DFT results

crystal  space group  method  calculated band gap [eV]
ordered Cd0.5Hg0.5S  #122  HISS  1.64
Cd2 Ge1 O6 Si1  #146  DD-r2SCANH  4.68